Simulation summary

HSE predicts that 8H-LiBa₄Nb₃O₁₂ has a computed band gap E_g of 4.16 eV.
r²SCAN, of the electrons alone, at long wavelengths gives hexagonal O1 Sr1 (#194) an optical refractive index of 1.890 and an optical birefringence of 0.018. When O1 Sr1 (Fm-3m) is measured, the refractive index is 1.87 (average index).